r2SCAN meta-GGA gives V2MoSe (space group P4/nmm) (remark: the magnetic order is undecided) a magnetization M of 0.1 μB/atom. HSE06 hybrid DFT gives olivine-type Mg2GeS4 a calculated Eg^dir of 3.60 eV. phonons alone in r²SCAN, at 300 K predicts that ScMg7N2 (space group P-3m1) (spin-orbit: if heavy) has a resistivity due to phonon scattering at 300 K, calculated with the r2SCAN functional and any correction for spin-orbit interaction of 13.17 micro-ohm cm and a conduction-electron mean free path at 300 K calculated with r2SCAN plus any correction for spin-orbit interaction of 16.9 nm. time-dependent r²SCAN predicts that Tc2Os7C (space group P-6m2) has an energy loss at the strongest EEL peak by time-dependent density functional theory of 31.0 eV. DFT (PBEsol) predicts that Th4Ru7As6 (space group Im-3m) has a calculated electronic band gap of 0.0 eV. r2SCAN meta-GGA predicts that DyNi4In (space group F-43m) has a cell volume per atom of 14 Å3/atom. r²SCAN+rVV10 predicts that MgB2N2 (space group R-3m) has a compression modulus of 262 GPa. r2SCAN meta-GGA gives Zn2SnGeP4 (space group I-4) a calculated electronic band gap of 1.4 eV.